Calculated properties

According to harmonic transition-state theory on RPBE//rev-vdW-DF2, SiHBr3* → SiBr3* + H* on Si-terminated HfSi(210) (b < c < a) (remark: it probably has a faster way to split) has a log10 kf(200 °C) in s⁻¹ of 12.4, a log10 kf(300 °C) in s⁻¹ of 12.4, a log10 kf(400 °C) in s⁻¹ of 12.4, a log10(k_rev/s⁻¹) at 300 °C, per site at unit coverages of 8.6 and a log10 of the reactive sticking probability at 300 °C of 0.0. According to DFT-HSE06, a Ge dangling bond (backed by two Ge and one O) near the interface of HfO2 on Ge(001) (0.4 Å into the Ge from interface 2, the lower (001) face of Ge against HfO2, total charge 0, reaction: Ge• + H2O → Ge-OH + H) (remark: one path at one site in one model; the released atom ends up bonded, not free; may include a change elsewhere in the stack; not checked against measurements) has an EFS − E(DB⁰) − E(H2O, gas) of 0.58 eV. According to PBE0-D3(BJ)/SMD//B3LYP-D4, the wet-etch step in which aqueous HF cleaves the Si-Si bond of the Si(OH)3-Si(SiH3)2GeH3 cluster representing SiGe (3 extra explicit H2O, [etchant] = 1 M, associative pathway) (remark: this method missed its lab check; in ωB97M-V/SMD it lies below a neighboring minimum, so is no barrier from that side) has a Gibbs free energy of TS3 (H transfer) relative to the separated reactants at 25 °C of 23.5 kJ mol⁻¹. According to DFT-r2SCAN, an O atom (bonded to 1 In, 1 Ga and 1 Zn; 2.97 Å from the defect) at an O vacancy (charge +2; the missing O was bonded to 1 In, 1 Ga and 2 Zn; nearest metals Zn at 2.6 Å, In at 2.6 Å, Ga at 2.7 Å, Zn at 2.8 Å and Ga at 3.2 Å) in amorphous In-Ga-Zn-O (In:Ga:Zn = 1:1:4) (remark: such values missed their lab check; a learned potential made the glass) has an electric quadrupole coupling constant C_Q of the O-17 nucleus of 4.51 MHz and an asymmetry parameter of the nuclear quadrupole interaction of 0.78. At the harmonic transition-state theory on rev-vdW-DF2 level, the reaction Ru(Me-amd)(CO)* → Ru(CO)* + Me-amd* on Ru(10-15) precovered with 11.8 O per nm² (1.35 nm² cell, Me-amd: N,N'-dimethylacetamidinate) (remark: this method missed its lab check on clean surfaces' barriers; the saddle has no imaginary mode on a rigid slab; the search may have missed a lower arrangement of the layer; DFT didn't follow the whole path) shows a log10 kf(200 °C) in s⁻¹ of -3.7, a log10 kf(300 °C) in s⁻¹ of -1.1 and a log10 kf(400 °C) in s⁻¹ of 0.6. At the ωB97M-V/SMD//B3LYP-D4 with no outer waters level, aqueous [Zr(C3H4O3)(H2O)6]²⁺ (square antiprismatic, singlet, ligand bound by 1 alcohol O and 1 carboxyl O; ligand, in any protonation state: L-lactate) shows a Zr–O Wiberg bond order to the ligand's alcohol group of 0.93, a Wiberg index of the zirconium–carboxyl oxygen bond of 0.54, a WBI_min(Zr–OH2) of 0.29 and a max Wiberg BO for Zr–aqua bonds of 0.38. At the LAK on r2SCAN geometries level, an O atom (bonded to 1 In and 3 Zn; 2.85 Å from the defect) at an O vacancy with one H 3.7 Å away (charge -1; as H on metal; the missing O was bonded to 1 Ga and 3 Zn; the metals nearest to the vacant site are Ga at 1.3 Å, Ga at 1.7 Å, Zn at 2.3 Å, Zn at 3.3 Å and Zn at 3.4 Å) in amorphous In-Ga-Zn oxide (In:Ga:Zn = 1:3:6) (remark: such values missed their lab check; a learned potential made the glass; metals trap two of the electrons, and in HSE06 such forms are almost never as stable as charge +1) shows an electric quadrupole coupling constant C_Q of the O-17 nucleus of -2.10 MHz. At the DFT-HSE06 level, technetium incorporated on the tin sublattice in rutile stannic oxide in P42/mnm (charge 0, spin 3/2, about D2h symmetry, nucleus: Sn with 6 O at 2.06 to 2.07 Å, 3.71 Å from the atom with the most spin, mean of 4 alike, the lower in isotropic coupling's size of 2 such) shows a site spin magnetisation (Voronoi-cell integration) of 0.003 electrons, a l = 0 projected spin population in the atom's PAW sphere of 0.002 electrons, a PAW-sphere p spin population of the atom of 0.002 electrons and an atomic d spin population ρd (PAW sphere) of 0.001 electrons.